DFT results

r²SCAN predicts that Zr₃RhPdAuZn₃ (space group P6̄, hexagonal) has a plasma energy of 3.13 eV, an rms band velocity at the Fermi level of 3.66 ×10⁵ m/s, a resistivity–mean free path product (ρλ) of 19.6 ×10⁻¹⁶ Ω m², a minimum unscreened plasma frequency of 2.31 eV, a max. plasma freq. of 4.33 eV and a product of resistivity and electron mean free path along the most favourable axis of 10.9 ×10⁻¹⁶ Ω m².
r²SCAN gives Sr₂Cu₃AgSb₄ (space group P4̄m2, tetragonal) a plasma energy of 4.40 eV, an rms band velocity at the Fermi level of 7.46 ×10⁵ m/s, a resistivity–mean free path product (ρλ) of 20.5 ×10⁻¹⁶ Ω m², a minimum unscreened plasma frequency of 2.32 eV, a max. plasma freq. of 5.14 eV and a product of resistivity and electron mean free path along the most favourable axis of 15.6 ×10⁻¹⁶ Ω m².
r²SCAN predicts that Cu₃Au₂Ge (space group Cmmm, orthorhombic) has a plasma energy of 5.82 eV, an rms band velocity at the Fermi level of 8.13 ×10⁵ m/s, a resistivity–mean free path product (ρλ) of 12.5 ×10⁻¹⁶ Ω m², a minimum unscreened plasma frequency of 4.91 eV, a max. plasma freq. of 6.78 eV and a product of resistivity and electron mean free path along the most favourable axis of 9.38 ×10⁻¹⁶ Ω m².
r²SCAN predicts that La₃Ru₈B₆ (space group Fmmm, orthorhombic) has a plasma energy of 2.87 eV, an rms band velocity at the Fermi level of 2.55 ×10⁵ m/s, a resistivity–mean free path product (ρλ) of 16.4 ×10⁻¹⁶ Ω m², a minimum unscreened plasma frequency of 2.55 eV, a max. plasma freq. of 3.30 eV and a product of resistivity and electron mean free path along the most favourable axis of 12.0 ×10⁻¹⁶ Ω m².
r2SCAN+rVV10 predicts that CaLa2N (space group R-3m) has a plasma energy of 1.59 eV, an rms band velocity at the Fermi level of 1.99 ×10⁵ m/s, a resistivity–mean free path product (ρλ) of 43.4 ×10⁻¹⁶ Ω m², a minimum unscreened plasma frequency of 1.11 eV, a max. plasma freq. of 1.79 eV and a product of resistivity and electron mean free path along the most favourable axis of 36.2 ×10⁻¹⁶ Ω m².
r²SCAN predicts that HfCo5 (space group P6/mmm) has a plasma energy of 4.15 eV, an rms band velocity at the Fermi level of 2.80 ×10⁵ m/s, a resistivity–mean free path product (ρλ) of 10.6 ×10⁻¹⁶ Ω m², a minimum unscreened plasma frequency of 3.88 eV, a max. plasma freq. of 4.63 eV and a product of resistivity and electron mean free path along the most favourable axis of 10.5 ×10⁻¹⁶ Ω m².
r²SCAN gives Ca2Pd4AuAs3 (space group P-4m2) a plasma energy of 4.34 eV, an rms band velocity at the Fermi level of 4.91 ×10⁵ m/s, a resistivity–mean free path product (ρλ) of 13.4 ×10⁻¹⁶ Ω m², a minimum unscreened plasma frequency of 3.83 eV, a max. plasma freq. of 4.57 eV and a product of resistivity and electron mean free path along the most favourable axis of 12.4 ×10⁻¹⁶ Ω m².
r2SCAN+rVV10 predicts that BaAu₂BiSb (space group P2₁/m, monoclinic) has a plasma energy of 3.79 eV, an rms band velocity at the Fermi level of 6.78 ×10⁵ m/s, a resistivity–mean free path product (ρλ) of 25.0 ×10⁻¹⁶ Ω m², a minimum unscreened plasma frequency of 2.21 eV, a max. plasma freq. of 4.51 eV and a product of resistivity and electron mean free path along the most favourable axis of 19.1 ×10⁻¹⁶ Ω m².